| Compound | Space group | Case | Functional | Remark | Result |
|---|---|---|---|---|---|
| Cs2SnCl4I2 | I4/mmm | - | BEEF-vdW | - | arithmetic mean of the Voigt and Reuss shear moduli 4.95 GPa; VRH-averaged elastic modulus E 12.70 GPa; stiffness matrix element C11 17.01 GPa; stiffness matrix element C12 5.73 GPa; stiffness matrix element C13 7.64 GPa |
| V5Te4 | I4/m | under an applied pressure of 6 GPa | DFT-PBEsol | - | atomic volume 18.3 Å^3/atom |
| C12H12Cl4AuN2 | P-1 | under an applied pressure of 1 GPa | DFT-r2SCAN | - | electronic DOS in a window of about ±0.4 eV centered on the Fermi energy 0.112 states/eV per atom |
| Y3Ni3Cd2N2 | R-3m | - | PBEsol+DMFT | - | largest paramagnetic-state d-shell local moment at long times 0.087 Bohr magnetons; largest instantaneous d-electron local moment 1.006 Bohr magnetons; quasiparticle mass enhancement 1.243 |
| Zn8Te3Se5 | Cm | - | DFT (LDA) | doubtful: it includes the strain energy of another functional's geometry | heat of formation -0.39 eV/atom |
| CuIn3 | P3m1 | - | DFT-PBEsol | - | atomic volume 21.7 Å^3/atom |
| Ag4Ge2S4TeSe | Cm | -1% isotropic strain within the (001) plane | DFT-PBEsol | - | elastic strain energy 1.334 meV per atom; mean in-plane stress (negative in compression) -0.795 GPa |
| Ba5As2OTe | P4/mmm | - | DFT-HSE06 | - | K_0 36 GPa |
| Ni2SnSb | P-6m2 | - | DFT-HSE06 | - | calculated bandgap energy 0.00 eV |
| Zr2AgNi3In2 | P-4m2 | +1.5% uniaxial strain along [001] | DFT (LDA) | - | electronic DOS in a window of about ±0.2 eV centered on the Fermi energy 0.678 states/eV per atom |
| Ru3Ni3GeSi5 | P4mm | - | DFT-PBEsol | - | heat of formation -0.49 eV/atom |
| Pt3Se2 | R32 | - | DFT-HSE06 | without LO-TO splitting | maximum zone-center phonon frequency (no LO-TO splitting) 206 cm^-1 |
| Zn3InAlSe6 | R3 | +1.5% isotropic strain within the (0001) plane | DFT-r2SCAN | - | atomic volume 25.4 Å^3/atom |
| GaBP2 | P-4m2 | - | evGW0@r2SCAN | - | calculated smallest direct gap 1.651 eV |
| SrNiPdGeSi | Pma2 | - | DFT-HSE06 | - | calculated bandgap energy 0.00 eV |
| MoWPt4 | C2/m | - | PBEsol+DMFT | - | largest paramagnetic-state d-shell local moment at long times 0.132 Bohr magnetons; largest instantaneous d-electron local moment 1.776 Bohr magnetons; quasiparticle mass enhancement 1.042 |